According to PBEsol, Pd4BiP (Cm) (remark: doubtful: the cell and its end members may not have kept one structure) has an energy of mixing from Pd2P and Pd2Bi in the Cmc21 structure of 14.51 meV/atom.